Simulation summary

## KPb2FeO6 in #6
r²SCAN+U results
enthalpy of formation: -1.3 eV/atom

## Li2CoSnO4 in #13
r²SCAN+U results
enthalpy of formation: -1.9 eV/atom

## PbLu2Se4 in I-4m2
r²SCAN+rVV10 results
enthalpy of formation: -1.6 eV/atom

## LiCuCr2Se4 in R3m
r²SCAN+rVV10 results
calculated electronic band gap: 0.4 eV